LAK on r2SCAN geometries predicts that an O atom (bonded to 2 Ga and 1 Zn at 1.83 to 1.93 Å) in underdense amorphous InGaZnO<sub>4</sub> of density 5.53 g/cm³ (defect-free, quenched sample 1) (remark: such values missed their lab check; a learned potential made the glass) has a C_Q (e²qQ/h) of ¹⁷O of 5.13 MHz.
r2SCAN gives an O atom (bonded to 2 In and 2 Zn; 3.49 Å from the defect) at an O vacancy (charge +2; the missing O was bonded to 3 In; nearest metals In at 2.3 Å, In at 2.5 Å, In at 3.0 Å, In at 3.2 Å and In at 3.3 Å) in a-InGaZnO (In:Ga:Zn = 5:1:6) (remark: such values missed their lab check; a learned potential made the glass; includes a lasting rearrangement of the glass) a C_Q (e²qQ/h) of ¹⁷O of -1.67 MHz and an electric-field-gradient (EFG) asymmetry η of 0.54.